Simulation summary

- BeI<sub>2</sub> (Ibam, no. 72), carriers: electrons, per-atom: 0.1: DFT (r2SCAN) r2SCAN-calculated critical temperature for superconductivity at an electron doping level of 0.1 per atom 2.6 K, r2SCAN superconducting transition temperature from anisotropic theory with 0.1 added electrons per atom 3.8 K, r2SCAN electron-phonon coupling constant λ at a doping of 0.1 electrons per atom 0.58, logarithmic average phonon frequency ω<sub>log</sub> at a doping of 0.1 electrons per atom in r2SCAN 13.8 meV
- LiPdGa (P-62m): DFT (r2SCAN) crystallographic density D<sub>x</sub> 7.20 g/cm³, E<sub>coh</sub> per atom 3.36 eV atom⁻¹, DOS(E<sub>F</sub>) 0.399 per eV per atom
- Be2BPN4 (Pc): hybrid DFT (HSE06) phonon thermal conductivity along a at room temperature from the BTE with HSE06 force constants 215.65 W/m·K, BTE-calculated LTC along the b axis at room temperature using HSE06 222.11 W/m·K, c-axis lattice thermal conductivity at room temperature from the Boltzmann transport equation with HSE06 239.35 W/m·K, thermal-conductivity-weighted median phonon mean free path at room temperature from HSE06 BTE calculations 252.1 nm, average isotopically pure lattice thermal conductivity at room temperature (BTE, HSE06) 231.52 W/m·K, relative contribution of four-phonon processes to the scattering of heat-carrying modes at room temperature, from the Boltzmann transport equation with HSE06 1.4 %
- HgS (C2/c): r2SCAN+rVV10 shear elastic modulus 13 GPa, modulus of elasticity 34 GPa
- Sn<sub>2</sub>AsSe (R-3m, no. 166): DFT-PBEsol ΔE<sub>f</sub> -0.23 eV atom⁻¹
- InGa2Al2Sb5 (C2), (20-1) surface: DFT (r2SCAN) γ<sub>surf</sub> 0.57 J/m2
- Pt<sub>2</sub>P<sub>2</sub>S<sub>3</sub>(100) slab (C2/c, no. 15): DFT (r2SCAN) γ<sub>surf</sub> 0.05 J/m2
- CaScAsF2 (P63mc): DFT (r2SCAN) total (electronic + ionic) dielectric constant 17.8
- marcasite-type OsP<sub>2</sub>: DFT (r2SCAN) bulk modulus 223 GPa
- LuTiTaO<sub>6</sub> (P2<sub>1</sub>/c, no. 14): r2SCAN with the gap of HSE06, with independent particles k (film, λ = 193 nm) 0.99, index of refraction of the film at 193 nm 2.72
- Rb<sub>2</sub>AgAlSb<sub>2</sub> (Ibam, no. 72): r2SCAN+rVV10 shear elastic modulus 12 GPa, modulus of elasticity 31 GPa
- Ti<sub>3</sub>NbN<sub>4</sub>(100) slab (Pm-3m, no. 221): DFT (r2SCAN) γ<sub>surf</sub> 1.49 J/m2
- Ta5N6 (P63/mcm): the Boltzmann equation for a metal (r2SCAN, scaled by Ziman's formula, with PBEsol's spin-orbit correction) electrical resistivity due to phonon scattering at 77 K in the Ziman approximation, using r2SCAN with any correction for spin-orbit interaction 23.32 μΩ cm
- La<sub>6</sub>BiSe<sub>7</sub> (R3, no. 146): DFT (r2SCAN) ΔE<sub>f</sub> -2.16 eV atom⁻¹
- Mg<sub>5</sub>CdS<sub>6</sub> (C2/m, no. 12): Boltzmann equation in r2SCAN lattice thermal conductivity anisotropy ratio κ<sub>max</sub>/κ<sub>min</sub> at room temperature (BTE, r2SCAN) 1.16, r2SCAN phonon thermal conductivity κ<sub>ph</sub> in the direction of poorest heat conduction at room temperature 4.20 W/m·K, mean phonon Γ/ω at room temperature (r2SCAN BTE) 2.38 %, isotropic average of the lattice thermal conductivity tensor at room temperature (Boltzmann transport, r2SCAN meta-GGA) 4.45 W/m·K
- SiO2 (P6122): DFT (r2SCAN) shear elastic modulus 33.7 GPa, modulus of elasticity 92.3 GPa [lab value: SiO2 (amorphous): Young's modulus 70 GPa (bulk); SiO2 (amorphous, silica glass): shear modulus 31.2 GPa]
- type-VIII clathrate Sn, ISPIN = 1: r2SCAN+rVV10 ΔE<sub>f</sub> 0.10 eV atom⁻¹ [lab value: Sn (grey, Fd-3m): formation enthalpy -2.1 kJ/mol, or -0.0218 eV/atom (298 K)]
- LaNdRhIrO<sub>6</sub> (P2<sub>1</sub>, no. 4): DFT (r2SCAN) (remark: 4f levels left out) calculated band-gap energy 0.96 eV
- Ba<sub>3</sub>Nb<sub>5</sub>O<sub>14</sub>N (P4bm, no. 100): r2SCANh ΔE<sub>f</sub> -2.98 eV atom⁻¹
- Na<sub>6</sub>BaSn<sub>2</sub>O<sub>6</sub> (R-3, no. 148): DD-r2SCANH with spin-orbit coupling calculated band-gap energy 3.61 eV
- K5Se3 (I4/m): an independent-particle absorption spectrum (r2SCAN+rVV10, shifted to HSE06's gap) (remark: by direct transitions alone, 2.01 eV above the indirect gap) photon energy at which the absorption coefficient reaches 1 μm⁻¹ 3.59 eV
- Mo3O6F2 (P2/m), (001) surface: DFT (r2SCAN) (remark: perhaps lowered by a distortion) γ<sub>surf</sub> 0.51 J/m2
- Mn<sub>2</sub>FeN<sub>3</sub>(110) slab (I4/mmm, no. 139): DFT (r2SCAN) γ<sub>surf</sub> 0.84 J/m2
- Ta5IrSi2 (I4/mcm): DFT (r2SCAN) shear elastic modulus 112 GPa, modulus of elasticity 290 GPa
- YBiV<sub>2</sub>O<sub>8</sub> (I-4, no. 82): DFT (r2SCAN) magnetization M 0.00 Bohr magnetons per atom
- LiBe<sub>2</sub>BS<sub>4</sub> (I-4, no. 82): DFT (r2SCAN) mean atomic volume 14.5 Å3/atom
- TiAl4 (I4/m): DFT (r2SCAN) magnetization M 0.00 Bohr magnetons per atom
- CaYPd<sub>6</sub>B (F-43m, no. 216): DFT (r2SCAN) crystallographic density D<sub>x</sub> 9.00 g/cm³, E<sub>coh</sub> per atom 4.91 eV atom⁻¹, DOS(E<sub>F</sub>) 0.23 per eV per atom
- HgZnSe<sub>2</sub> (I-42d, no. 122): r2SCAN's bands fitted to HSE06's (with spin-orbit coupling) input bandgap (HSE06+SOC) 0.88 eV
- Co<sub>4</sub>PtGa<sub>5</sub> (P4/m, no. 83): DFT (r2SCAN) highest magnetic moment on any atom 0.97 μB, saturation magnetisation μ_0M_s 0.00 T, magnitude of the spin polarisation of the Fermi-level density of states 0.00 %, energy advantage of parallel spin alignment over the best alternative arrangement -10 meV per magnetic atom
- Lu5In5Te8Se2 (R-3m), (0001) surface: DFT (r2SCAN) (remark: may be polar) γ<sub>surf</sub> 0.53 J/m2
- TaMo<sub>2</sub>S<sub>6</sub> (P6<sub>3</sub>/mcm, no. 193): DFT (r2SCAN) bulk modulus 42 GPa